Compound & Case & Method & Remark & Reaction energy (to the adsorbed products, before desorption) [eV] \\
\hline
otherwise H-passivated Ge(001)-2×1 surface & reaction SiH2CH3* + H* → SiH2* + CH4(g) (elimination from an adsorbed fragment; the group's CH3 leaves with the other site's H) at neighbouring atoms of two dimers in one row (Ge-SiH2CH3 and Ge-H), surface supercell of 2.56 nm² & HSE06-D3(BJ)//r²SCAN+rVV10 with a ωB97M-V cluster correction & not checked against measurements; a state with two lone dangling bonds may have a lower, spin-polarized form; other bonds change too; the path's product lies well above the lowest & 1.42 \\